DFT results

Compound & Symmetry & Case & Method & Result \\
\hline
HfN$_2$Zr$_3$ & P-3m1 & - & DFT-r2SCAN & mean atomic volume 16.1 Å³ per atom \\
As$_4$BeGe$_2$Zn & I-4 & - & DFT-r2SCAN & formation energy from the elements -0.23 eV/atom \\
BLiSi & P6$_3$mc & - & r²SCAN+rVV10 & mean atomic volume 10.3 Å³ per atom \\
Cs$_6$GaSb$_3$ & P2$_1$/m & - & DFT-HSE06 & theoretical min. direct gap 1.20 eV \\
Cl$_4$MnZn & P2$_1$/c & (010)-oriented surface & r²SCAN+U+rVV10 & γ$_{surf}$ 0.20 J/m² \\
CaSn(AsO4)2 & C2/m & - & DFT-r2SCAN & net magnetization 0.00 μ_B/atom \\
CsPbTl & Cm & - & DFT-r2SCAN & formation energy from the elements -0.26 eV/atom \\
F$_2$MnNiO$_2$ & P2/c & (120)-oriented surface & r²SCAN+U & γ$_{surf}$ 0.89 J/m² \\